Calculated properties

crystal; symmetry; method; effective mass of electrons [m_e]
cubic ordered Hg0.25Cd0.75S; P-43m; r²SCAN+rVV10; 0.13
tetragonal ordered ZnTe0.5Se0.5; P-4m2; r²SCAN+rVV10; 0.14
orthorhombic Ba2InSbSe5; Cmc21; r²SCAN+rVV10; 0.25
monoclinic CsY(SeO3)Cl2; P21/c; r²SCAN+rVV10; 5.60
rhombohedral SnNb(PO4)3; R3c; r²SCAN; 2.90
monoclinic Sr2Cu2HfSe5; C2/m; r²SCAN; 0.45
monoclinic Na2CaPd2O6; C2/m; r²SCAN; 2.40
rhombohedral Ni15O16; R-3m; r²SCAN+U; 3.40